Simulation summary

- zinc-blende InSb [F-43m], Cl(Sb) center: r2SCAN+rVV10 with HSE06 band edges + a hydrogenic model with r2SCAN's band mass (remark: an unsure finite-size correction; spin-orbit coupling matters here, and is left out; this method missed its lab check) double donor level (2+/1+) above E_v 0.35 eV, double donor level (2+/1+) below E_c 0.01 eV, donor level (1+/0) above E_v 0.36 eV, donor ionization energy (1+/0) 0.00 eV
- ligand substitution in water (C6H4O2²⁻ + [La(H2O)9]³⁺ ⇌ [La(C6H4O2)(H2O)7]⁺ + 2 H2O), ligand, in any protonation state: catecholate: r2SCAN-D4/SMD//B3LYP-D4 with no outer waters (remark: the same calculation in ωB97M-V/SMD missed its lab check; the method's mean absolute error on like measurements is 8.8 log units) lg K for complex formation at 25 °C 20.3